DFT results

When Cr$_3$Cu$_2$S$_8$Ta [R-3m] is calculated with HSE12 (remark: not the ground state; doubtful), the calculated energy band gap is 0.60 eV.
When Co$_2$Mo [I4$_1$/amd] is calculated with SOGGA, the near-Fermi-level density of states (DOS, window half-width ≈ 0.4 eV) is 1.216 states/eV per atom.
We ran rSCAN on FeSi-type chromium monogermanide (remark: doubtful) and found that its average volume per atom is 13.9 A^3/atom.
When Sn2BiInSe2S3 [Cm] is calculated with PBEsol, the median energy of optical transitions is 1.823 eV.